First-principles data

oxygen vacancy near the GeO₂/Ge(001) interface, 0.6 Å into the amorphous GeO2 from interface 1, total charge 0, reaction: among the atoms of Ge-Ge + HCl, a step that breaks Ge-Ge and O-H and forms Ge-Cl, Ge-O, Ge-H and Ge-O / hybrid DFT (HSE06) (remark: one path at one site in one model; a more direct path may be much lower; may include a change elsewhere in the stack; not checked against measurements) / E_TS relative to neutral site + HCl(g) 1.59 eV